Calculated properties

formula & symmetry & case & lab value & functional & remark & result \\
\hline
(100)-oriented Co2In4Sc5 surface & Pbam, orthorhombic & 11.2 Å thick layer & - & SG4 & - & work function Φ 3.51 eV \\
tellurium(IV) iodide & P-1, triclinic & - & - & rVV10 & - & cell length a 7.125 Å; b 7.257 Å; c lattice constant 8.472 Å \\
zinc orthosilicate & R-3, rhombohedral & - & refractive index = 1.691 (willemite, at 589 nm), size of the birefringence = 0.02 (rhombohedral) & DFT-PBEsol & - & mean electronic dielectric constant ε_∞ 3.209; long-wavelength index of refraction (isotropic average) 1.791; birefringence (n_e − n_o) 0.033 \\
BaFeMnP2 & I-4m2, tetragonal & - & - & DFT-PBEsol & - & density of states within about 0.4 eV of the Fermi energy 0.861 states/eV per atom; spin polarization around the Fermi energy -31.76 %; maximum local spin moment 0.781 μ_B \\
La8PdSn2 & - & (001) film, about 13 Å thick (on the ordered crystal's own axes), with Sc for the outermost La & - & DFT-PBEsol & - & density of states within about 0.2 eV of the Fermi energy 1.158 states/eV per atom \\
NbMnAs & P-62m & - & - & DFT (r2SCAN) & not the ground state & density of states within about 0.2 eV of the Fermi energy 0.765 states/eV per atom; spin polarization around the Fermi energy -23.21 %; maximum local spin moment 3.479 μ_B \\
(10-10)-oriented Ge2Nb3SiTi3 surface & P-62m, hexagonal & 5.9 Å thick layer & - & MS-B86bl & - & work function Φ 3.75 eV \\
Ca3Pd2Au & Cmmm & - & - & r2SCAN+SOC & - & density of states within about 0.2 eV of the Fermi energy 0.303 states/eV per atom \\